DFT results

Compound  Symmetry  Case  Method  Remark  Result
gallium nitride  -  V_Ga-Be_Ga, most stable geometry for each charge state  HSE06  the pair may not be bound; not checked against measurements  CTL (-2/-3) referenced to the valence band edge, cell volume changed hydrostatically by -1.5% 2.222 eV; CTL (-2/-3) referenced to the valence band edge, cell volume changed hydrostatically by +1.5% 2.183 eV; defect level E(-2/-3) − Ev, (001) biaxial strain of -2% 2.214 eV; defect level E(-2/-3) − Ev, (001) biaxial strain of +2% 2.047 eV; thermodynamic transition level (-2/-3) relative to the valence band maximum, uniaxial stress along [100] giving -1% strain, energetically preferred orientation 2.166 eV; thermodynamic transition level (-2/-3) relative to the valence band maximum, uniaxial stress along [100] giving +1% strain, energetically preferred orientation 2.172 eV
monoclinic zirconia  P21/c  V_O-Ga_Zr, most stable geometry for each charge state  HSE06  the supercell may bias an open shell's anisotropy; not checked against measurements  CTL (+2/+1) referenced to the valence band edge, cell volume changed hydrostatically by -1.5% 0.451 eV; CTL (+2/+1) referenced to the valence band edge, cell volume changed hydrostatically by +1.5% 0.525 eV; defect level E(+2/+1) − Ev, (001) biaxial strain of -2% 0.424 eV; defect level E(+2/+1) − Ev, (001) biaxial strain of +2% 0.600 eV; defect level E(+2/+1) − Ev, uniaxially stressed along [100] to -1% strain 0.478 eV; defect level E(+2/+1) − Ev, uniaxially stressed along [100] to +1% strain 0.480 eV
aluminum nitride  -  Zr_Al-O_N, most stable geometry for each charge state  HSE06  the spin is unsure; not checked against measurements  CTL (0/-1) referenced to the valence band edge, cell volume changed hydrostatically by -1.5% 4.779 eV; CTL (0/-1) referenced to the valence band edge, cell volume changed hydrostatically by +1.5% 4.600 eV; defect level E(0/-1) − Ev, (001) biaxial strain of -2% 4.854 eV; defect level E(0/-1) − Ev, (001) biaxial strain of +2% 4.486 eV; thermodynamic transition level (0/-1) relative to the valence band maximum, uniaxial stress along [100] giving -1% strain, energetically preferred orientation 4.762 eV; thermodynamic transition level (0/-1) relative to the valence band maximum, uniaxial stress along [100] giving +1% strain, energetically preferred orientation 4.664 eV
zinc-blende boron nitride  -  C_B-C_B, most stable geometry for each charge state  HSE06  the pair may not be bound; not checked against measurements  CTL (+2/+1) referenced to the valence band edge, cell volume changed hydrostatically by -1.5% 4.069 eV; CTL (+2/+1) referenced to the valence band edge, cell volume changed hydrostatically by +1.5% 3.930 eV; (+2/+1) transition level above the valence band maximum under -2% biaxial (001) in-plane strain, for the lowest-energy orientation 4.017 eV; (+2/+1) transition level above the valence band maximum under +2% biaxial (001) in-plane strain, for the lowest-energy orientation 3.619 eV; thermodynamic transition level (+2/+1) relative to the valence band maximum, uniaxial stress along [110] giving -1% strain, energetically preferred orientation 3.915 eV; thermodynamic transition level (+2/+1) relative to the valence band maximum, uniaxial stress along [110] giving +1% strain, energetically preferred orientation 3.821 eV
zinc telluride  -  V_Te-V_Te, most stable geometry for each charge state  HSE06  the pair may not be bound; not checked against measurements  CTL (+4/+2) referenced to the valence band edge, cell volume changed hydrostatically by -1.5% 0.154 eV; CTL (+4/+2) referenced to the valence band edge, cell volume changed hydrostatically by +1.5% 0.372 eV; (+4/+2) transition level above the valence band maximum under -2% biaxial (001) in-plane strain, for the lowest-energy orientation 0.078 eV; (+4/+2) transition level above the valence band maximum under +2% biaxial (001) in-plane strain, for the lowest-energy orientation 0.306 eV; thermodynamic transition level (+4/+2) relative to the valence band maximum, uniaxial stress along [110] giving -1% strain, energetically preferred orientation 0.180 eV; thermodynamic transition level (+4/+2) relative to the valence band maximum, uniaxial stress along [110] giving +1% strain, energetically preferred orientation 0.265 eV
α-alumina  R-3c  Cl_O-C_O, most stable geometry for each charge state  HSE06  the supercell may bias an open shell's anisotropy; not checked against measurements  CTL (+1/0) referenced to the valence band edge, cell volume changed hydrostatically by -1.5% 3.589 eV; CTL (+1/0) referenced to the valence band edge, cell volume changed hydrostatically by +1.5% 3.522 eV; defect level E(+1/0) − Ev, (001) biaxial strain of -2% 3.477 eV; defect level E(+1/0) − Ev, (001) biaxial strain of +2% 3.412 eV; thermodynamic transition level (+1/0) relative to the valence band maximum, uniaxial stress along [100] giving -1% strain, energetically preferred orientation 3.553 eV; thermodynamic transition level (+1/0) relative to the valence band maximum, uniaxial stress along [100] giving +1% strain, energetically preferred orientation 3.535 eV
cassiterite (tin dioxide)  -  Co_Sn, most stable geometry for each charge state  HSE06  the spin is unsure; the supercell may bias an open shell's anisotropy; not checked against measurements  CTL (+1/0) referenced to the valence band edge, cell volume changed hydrostatically by -1.5% 0.132 eV; CTL (+1/0) referenced to the valence band edge, cell volume changed hydrostatically by +1.5% 0.144 eV; defect level E(+1/0) − Ev, (001) biaxial strain of -2% 0.149 eV; defect level E(+1/0) − Ev, (001) biaxial strain of +2% 0.188 eV; defect level E(+1/0) − Ev, uniaxially stressed along [100] to -1% strain 0.138 eV; defect level E(+1/0) − Ev, uniaxially stressed along [100] to +1% strain 0.141 eV
alpha-quartz SiO2  P3221  Hf on Si's site next to interstitial Cu, in its lowest form at each charge  HSE06  the supercell may bias an open shell's anisotropy; not checked against measurements  CTL (+2/+1) referenced to the valence band edge, cell volume changed hydrostatically by -1.5% 1.448 eV; CTL (+2/+1) referenced to the valence band edge, cell volume changed hydrostatically by +1.5% 1.359 eV; defect level E(+2/+1) − Ev, (001) biaxial strain of -2% 1.469 eV; defect level E(+2/+1) − Ev, (001) biaxial strain of +2% 1.320 eV; thermodynamic transition level (+2/+1) relative to the valence band maximum, uniaxial stress along [100] giving -1% strain, energetically preferred orientation 1.428 eV; thermodynamic transition level (+2/+1) relative to the valence band maximum, uniaxial stress along [100] giving +1% strain, energetically preferred orientation 1.418 eV
gallium antimonide  -  V_Sb-Ga_Sb, most stable geometry for each charge state  HSE06  not checked against measurements  CTL (0/-1) referenced to the valence band edge, cell volume changed hydrostatically by -1.5% 0.002 eV; CTL (0/-1) referenced to the valence band edge, cell volume changed hydrostatically by +1.5% 0.005 eV
zinc selenide  -  P_Se, most stable geometry for each charge state  HSE06  not checked against measurements  CTL (0/-1) referenced to the valence band edge, cell volume changed hydrostatically by -1.5% 0.350 eV; (0/-1) transition level above the valence band maximum under -2% biaxial (001) in-plane strain, for the lowest-energy orientation 0.347 eV; thermodynamic transition level (0/-1) relative to the valence band maximum, uniaxial stress along [110] giving -1% strain, energetically preferred orientation 0.342 eV
germanium  -  H_i-V_Ge, most stable geometry for each charge state  HSE06  the spin is unsure  CTL (-1/-2) referenced to the valence band edge, cell volume changed hydrostatically by -1.5% 0.445 eV; CTL (-1/-2) referenced to the valence band edge, cell volume changed hydrostatically by +1.5% 0.453 eV; (-1/-2) transition level above the valence band maximum under -2% biaxial (001) in-plane strain, for the lowest-energy orientation 0.284 eV; (-1/-2) transition level above the valence band maximum under +2% biaxial (001) in-plane strain, for the lowest-energy orientation 0.236 eV; thermodynamic transition level (-1/-2) relative to the valence band maximum, uniaxial stress along [110] giving -1% strain, energetically preferred orientation 0.337 eV; thermodynamic transition level (-1/-2) relative to the valence band maximum, uniaxial stress along [110] giving +1% strain, energetically preferred orientation 0.409 eV
HZO  Pc  Ti_Hf-F_O, atomically ordered alloy, global-minimum geometry for each charge state q  HSE06  the supercell may bias an open shell's anisotropy; not checked against measurements  CTL (0/-1) referenced to the valence band edge, cell volume changed hydrostatically by -1.5% 4.916 eV; CTL (0/-1) referenced to the valence band edge, cell volume changed hydrostatically by +1.5% 4.778 eV; defect level E(0/-1) − Ev, (001) biaxial strain of -2% 4.947 eV; defect level E(0/-1) − Ev, (001) biaxial strain of +2% 4.797 eV; defect level E(0/-1) − Ev, uniaxially stressed along [100] to -1% strain 4.831 eV; defect level E(0/-1) − Ev, uniaxially stressed along [100] to +1% strain 4.852 eV
monoclinic hafnium oxide  -  Ta_Hf-Mg_Hf, most stable geometry for each charge state  HSE06  the pair may not be bound; the supercell may bias an open shell's anisotropy; not checked against measurements  CTL (-2/-3) referenced to the valence band edge, cell volume changed hydrostatically by -1.5% 5.721 eV; CTL (-2/-3) referenced to the valence band edge, cell volume changed hydrostatically by +1.5% 5.561 eV; defect level E(-2/-3) − Ev, (001) biaxial strain of -2% 5.798 eV; defect level E(-2/-3) − Ev, (001) biaxial strain of +2% 5.474 eV; defect level E(-2/-3) − Ev, uniaxially stressed along [100] to -1% strain 5.691 eV; defect level E(-2/-3) − Ev, uniaxially stressed along [100] to +1% strain 5.573 eV
beta-gallium oxide  -  Zr_Ga-Be_Ga, most stable geometry for each charge state  HSE06  the supercell may bias an open shell's anisotropy; its two charges lie on unlike sites or axes; not checked against measurements  CTL (+1/0) referenced to the valence band edge, cell volume changed hydrostatically by -1.5% 0.650 eV; CTL (+1/0) referenced to the valence band edge, cell volume changed hydrostatically by +1.5% 0.738 eV; defect level E(+1/0) − Ev, (001) biaxial strain of -2% 0.699 eV; defect level E(+1/0) − Ev, (001) biaxial strain of +2% 0.605 eV; defect level E(+1/0) − Ev, uniaxially stressed along [100] to -1% strain 0.703 eV; defect level E(+1/0) − Ev, uniaxially stressed along [100] to +1% strain 0.685 eV
gallium arsenide  -  V_As-Si_Ga, most stable geometry for each charge state  HSE06  the pair may not be bound  CTL (+2/0) referenced to the valence band edge, cell volume changed hydrostatically by -1.5% 0.492 eV; CTL (+2/0) referenced to the valence band edge, cell volume changed hydrostatically by +1.5% 0.638 eV; (+2/0) transition level above the valence band maximum under -2% biaxial (001) in-plane strain, for the lowest-energy orientation 0.265 eV; (+2/0) transition level above the valence band maximum under +2% biaxial (001) in-plane strain, for the lowest-energy orientation 0.499 eV; thermodynamic transition level (+2/0) relative to the valence band maximum, uniaxial stress along [110] giving -1% strain, energetically preferred orientation 0.421 eV; thermodynamic transition level (+2/0) relative to the valence band maximum, uniaxial stress along [110] giving +1% strain, energetically preferred orientation 0.539 eV
4H-silicon carbide  -  P_C-N_C, most stable geometry for each charge state  HSE06  the pair may not be bound; its two charges lie on unlike sites or axes; not checked against measurements  CTL (+2/+1) referenced to the valence band edge, cell volume changed hydrostatically by -1.5% 2.634 eV; CTL (+2/+1) referenced to the valence band edge, cell volume changed hydrostatically by +1.5% 2.608 eV; defect level E(+2/+1) − Ev, (001) biaxial strain of -2% 2.529 eV; thermodynamic transition level (+2/+1) relative to the valence band maximum, uniaxial stress along [100] giving -1% strain, energetically preferred orientation 2.533 eV; thermodynamic transition level (+2/+1) relative to the valence band maximum, uniaxial stress along [100] giving +1% strain, energetically preferred orientation 2.569 eV